monoclinic ordered Sn$_{0.5}$Ge$_{0.3}$Si$_{0.2}$ [Cm], $\mathrm{Sb_{Sn}}$ defect (next to 4 Sn), 1 out of 15 by r2SCAN (remark: doubtful) => density of states N(E) averaged over approximately E$_F$ ± 0.4 eV 0.144 states/eV per atom
GeSi4C [P3m1], In substituting for Ge, under -2% of biaxial strain in the (0001) plane (on the ordered crystal's own axes), 1 in 4 by PBE => density of states N(E) averaged over approximately E$_F$ ± 0.4 eV 0.195 states/eV per atom